* MgHf (space group P4/nmm): DFT-r2SCAN electric field gradient (EFG) V_zz at magnesium nuclei -1.10 ×10²¹ V/m², η_Q(Mg) 0.00, absolute value of eQV_zz/h at the magnesium nucleus 5.30 MHz, highest nuclear quadrupole resonance frequency of magnesium 1.59 MHz, electric field gradient (EFG) V_zz at hafnium nuclei -2.55 ×10²¹ V/m², η_Q(Hf) 0.00
* LiIrSb (space group No. 129): DFT-r2SCAN electric field gradient (EFG) V_zz at lithium nuclei -0.05 ×10²¹ V/m², η_Q(Li) 0.00, absolute value of eQV_zz/h at the lithium nucleus 0.044 MHz, highest nuclear quadrupole resonance frequency of lithium 0.022 MHz, electric field gradient (EFG) V_zz at antimony nuclei -14.0 ×10²¹ V/m², η_Q(Sb) 0.00
* Mg2PdSi (space group No. 160): DFT-r2SCAN electric field gradient (EFG) V_zz at palladium nuclei 9.56 ×10²¹ V/m², η_Q(Pd) 0.00, absolute value of eQV_zz/h at the palladium nucleus 152 MHz, highest nuclear quadrupole resonance frequency of palladium 45.7 MHz, electric field gradient (EFG) V_zz at silicon nuclei 3.20 ×10²¹ V/m², η_Q(Si) 0.00
* CrNi14Ir (space group No. 38): DFT-r2SCAN electric field gradient (EFG) V_zz at chromium nuclei 1.80 ×10²¹ V/m², η_Q(Cr) 0.89, absolute value of eQV_zz/h at the chromium nucleus 6.52 MHz, highest nuclear quadrupole resonance frequency of chromium 3.66 MHz